DFT results

HISS run on Ga vacancy with 3 added H near the amorphous Al₂O₃/amorphous InGaZnO₄ interface, a-InGaZnO₄ side of interface 1, d = 2.2 Å (remark: one site in one model; a metastable level in HSE06; the glass itself may hold the carrier; includes a wider rearrangement of the stack; the same calculation in HSE06 missed its lab check) finished: thermodynamic transition level ε(+2/+1) relative to the valence band maximum of amorphous InGaZnO₄ = 2.80 eV
HSE06 run on Zn on Si's site near the interface of amorphous SiO2 on amorphous InGaZnO4 (model 2), 5.7 Å into the amorphous SiO2 from interface 2, at a site bonded to 4 O (remark: one site in one model; involves a charge at which the stack's own anions bond to each other; not converged with the cell's size; this method missed its lab check) finished: thermodynamic transition level ε(0/-1) relative to the valence band maximum of amorphous InGaZnO₄ = 1.99 eV, EC − Et (0/-1, a-InGaZnO₄) = 0.64 eV, thermodynamic transition level ε(0/-1) relative to the valence band maximum of amorphous SiO₂ = 3.03 eV, EC − Et (0/-1, a-SiO₂) = 4.45 eV